Calculated properties

r²SCAN predicts that TiVWMn [F-43m] has a states at the Fermi level of 0.67 per eV per atom.
r²SCAN predicts that ScMg2Pd3 [#65] has a states at the Fermi level of 0.43 per eV per atom.
r²SCAN predicts that BaMnGe [#129] has a states at the Fermi level of 0.10 per eV per atom.
r²SCAN predicts that ullmannite nickel antimony sulfide has a states at the Fermi level of 0.40 per eV per atom.
r²SCAN gives Zr2CoSi [#26] a states at the Fermi level of 0.52 per eV per atom.
r²SCAN predicts that Ca3RuGa3 [C2/m] has a states at the Fermi level of 0.57 per eV per atom.
r²SCAN+rVV10 predicts that K2TlCeS4 [#10] has a states at the Fermi level of 0.75 per eV per atom.
r²SCAN predicts that PtZnGa [#129] has a states at the Fermi level of 0.37 per eV per atom.
r²SCAN gives Ti2CoAs [#11] a states at the Fermi level of 0.64 per eV per atom.
r²SCAN gives Ba2RhPt [#38] a states at the Fermi level of 0.50 per eV per atom.
r²SCAN gives YReB4 [#55] a states at the Fermi level of 0.26 per eV per atom.
r²SCAN predicts that Mo2Cr [#63] has a states at the Fermi level of 0.39 per eV per atom.